First-principles data

With r2SCAN+rVV10, we obtain for a surface O atom (bonded to Si, and to O of the adsorbate; 2.5 Å below the adsorbate-free surface's top heavy atom) beside adsorbed atomic O on F-covered α-cristobalite SiO2(101) (F coverage = 4.9 nm⁻²) (at a coverage of 0.61/nm²) (remark: a bond of the surface opens) a bond length O-Si of 1.66 Å and a bond length O-O (to the adsorbate) of 1.49 Å.